1. cubic LiLuRhPt (No. 216): the learned potential PET-MAD, at its own relaxed structure and not DFT's V (MLIP-relaxed) 16.06 Å3/atom, MLFF formation energy at the MLFF-optimized geometry -0.840 eV per atom, MLIP hull distance at the MLIP-optimized geometry 5 meV per atom
2. cubic Fr2LiOs(CN)6 (No. 225): HSE06 calculated minimum direct band gap 1.26 eV
3. cubic TlF (No. 198): r2SCAN+rVV10 theoretical density 9.10 g/cc, energy above the convex hull of competing phases 30 meV per atom, cohesion energy 3.48 eV per atom [experiment: TlF (Pbcm): density = 8.23 g/cm³ (277 K), cohesive energy = 582 kJ/mol (heats of formation)]
4. orthorhombic LuBiTeO6 (No. 18): GGA-PBE cell volume per atom 14.6 Å3/atom
5. monoclinic Ag2SrTa2O7 (No. 12): r²SCAN net spin moment 0.00 Bohr magnetons per atom
6. cubic Hf4Os7As6 (No. 229): GGA-PBE theoretical density 15.05 g/cc, energy above the convex hull of competing phases 169 meV per atom, cohesion energy 6.35 eV per atom, N(E_F) 0.53 per eV per atom
7. orthorhombic Hf2SnO6 (No. 60), start: r²SCAN: GW (G₀W₀@r2SCAN) calculated bandgap 6.11 eV
8. tetragonal CrNbVO6 (No. 102): PBE+U largest local moment 2.43 Bohr magnetons, magnetization 0.48 T, energy of the lowest non-ferromagnetic order relative to the ferromagnetic state 13 meV per magnetic atom
9. monoclinic BiCoF6 (No. 13): r2SCAN+U largest local moment 3.10 Bohr magnetons, magnetization 0.00 T, energy of the lowest non-ferromagnetic order relative to the ferromagnetic state -14 meV per magnetic atom
10. Sn2OTe (P21/m): r2SCAN+rVV10 net spin moment 0.00 Bohr magnetons per atom
11. rhombohedral ScVNi2Sb2 (No. 160): r²SCAN largest local moment 1.98 Bohr magnetons, magnetization 0.00 T, magnitude of the spin polarisation P at the Fermi energy 0.0 %, energy of the lowest non-ferromagnetic order relative to the ferromagnetic state -8.6 meV per magnetic atom
12. orthorhombic CsSbTeO6 (No. 74): r2SCAN+rVV10 theoretical density 5.98 g/cc, energy above the convex hull of competing phases -92 meV per atom, cohesion energy 4.18 eV per atom
13. Gd5Cr3O12 (P-1): r2SCAN+U theoretical density 7.75 g/cc, energy above the convex hull of competing phases 78 meV per atom
14. PbSnTe2 (R-3m): HSE06 calculated minimum direct band gap 0.66 eV
15. monoclinic YSi3N5 (No. 4): GGA-PBE theoretical density 3.69 g/cc, energy above the convex hull of competing phases 185 meV per atom, cohesion energy 5.97 eV per atom
16. trigonal EuZn2As2 (No. 164): r²SCAN formation energy per atom -0.82 eV per atom
17. tetragonal Li2GdGaS4 (No. 121): r²SCAN net spin moment 0.00 Bohr magnetons per atom
18. CsCo(SeO4)2 (P-3): r2SCAN+U formation energy per atom -1.10 eV per atom
19. orthorhombic LiCrTiO4 (No. 74): PBEsol+DMFT at 600 K minimum of the magnetic-ion character at the VBM and at the CBM (DMFT, 0 if gapless or if the gap is set by a wide band) 26 %, site-averaged persistent magnetic moment μ_Cr in DMFT 2.9 Bohr magnetons
20. monoclinic PdPt2Cl6 (No. 12): GLLB-SC calculated minimum direct gap minus fundamental gap from GLLB-SC 0.24 eV
21. monoclinic CaMn3TiO8 (No. 8): r²SCAN (remark: the magnetic order is undecided) net spin moment 0.08 Bohr magnetons per atom
22. rhombohedral Li6NpO6 (No. 166): r²SCAN (remark: the magnetic order is undecided) net spin moment 0.00 Bohr magnetons per atom
23. α-MnTe: HSE06 calculated bandgap 1.37 eV [experiment: optical gap = 1.3 eV (NiAs type, bulk, p-d transition)]
24. cubic perovskite CsCaCl3 (Pm-3m): r2SCAN+rVV10 cell volume per atom 31.0 Å3/atom